DFT results

When Cu2SiS3(010) on top of Lu2WO6(001) is calculated with r2SCAN+rVV10, the work of separation is 1.61 J/m², the shortest distance across is 1.63 Å and the interface dipole is 1.21 eV.
When TiGe2 on Ga2AsP(001) is calculated with r2SCAN with HSE06 band edges (remark: this method failed a lab check: a barrier's change between two contacts on one III–V crystal; this method failed a lab check: a barrier's change between two nitrides or other such compounds on Si or Ge), the electron barrier is 0.83 eV and the hole barrier is 0.98 eV.
We ran r2SCAN+rVV10 on Fm-3m Xe(100) on Pnma Sb2Se3(100) and found that its work of separation is 0.14 J/m², its shortest distance across is 3.88 Å and its interface dipole is -0.13 eV.
When Fm-3m TiC(100) on Cmc21 BaZnF4(010) is calculated with r2SCAN+rVV10 with HSE06 band edges (remark: this method failed a lab check: a barrier's change between two metals on one substrate), the electron barrier is 1.78 eV and the hole barrier is 5.39 eV.
When AgInTe2(110) on top of CuInTe2(110) is calculated with r2SCAN+rVV10, the work of separation is 0.84 J/m², the shortest distance across is 2.57 Å and the interface dipole is 0.06 eV.
We ran r2SCAN+rVV10 with HSE06 band edges on the AuIn2(111)/1L WSSe (S side down) junction (remark: this method failed a lab check: a barrier's change between two contacts, against spectra) and found that its electron barrier is 0.407 eV and its hole barrier is 1.523 eV.
We ran r2SCAN+rVV10 with HSE06 band edges on P63/mmc CuAlO2(10-10) on P42/mnm TiO2(100) and found that its valence offset (film less substrate) is 1.46 eV and its conduction offset (film less substrate) is 1.58 eV.
When a crystalline Cr3Ni/a-ZrO2 stack is calculated with DFT (r2SCAN) (remark: a learned potential made the glass; this method failed its lab check), the effective work function is 3.997 eV.
When Bi3Mn on amorphous ZrO2 is calculated with DFT (r2SCAN) (remark: a learned potential made the glass; this method failed a lab check: effective work function on HfO₂), the effective work function is 4.322 eV.
When Al0.5Ga0.5Sb/In0.875Ga0.125As0.75Sb0.25 on Al0.375Ga0.625Sb(110) is calculated with HSE06 with spin–orbit coupling, the electron barrier from the first layer into the second is -1.216 eV, the hole barrier from the first layer into the second is 0.142 eV, the calculated first layer's gap is 1.176 eV and the calculated second layer's gap is 0.103 eV.
When Mo2C on GaAs(001) is calculated with r2SCAN with HSE06 band edges (remark: this method failed a lab check: a barrier's change between two contacts on one III–V crystal; this method failed a lab check: a barrier's change between two nitrides or other such compounds on Si or Ge), the electron barrier is 0.67 eV and the hole barrier is 0.56 eV.
When largely disordered PtY on amorphous HfO2 with 7 O/nm² between them is calculated with r2SCAN with HSE06 band edges (remark: a learned potential made the glass; doubtful), the hole barrier is 3.924 eV.
We ran r2SCAN+rVV10 with HSE06 band edges on KLaTe2(10-14) on In2O3(110) and found that its valence offset (film less substrate) is 2.27 eV and its conduction offset (film less substrate) is 1.62 eV.
When a crystalline RhW/a-HfO2 stack, with 2 O/nm² at the interface is calculated with DFT (r2SCAN) (remark: a learned potential made the glass), the work function of the parted electrode is 5.209 eV and the unrelaxed work of separation is 2.547 J/m².
We ran HSE06 with r2SCAN's spin-orbit shift on monolayer PtSeS stacked on monolayer WS2 and found that its calculated lower sheet's gap is 2.044 eV and its calculated upper sheet's gap is 2.111 eV.
When ferroelectric orthorhombic HfO2(110) on cubic ZrO2(110) is calculated with r2SCAN+rVV10 with HSE06 band edges, the valence offset (film less substrate) is -0.26 eV and the conduction offset (film less substrate) is 0.78 eV.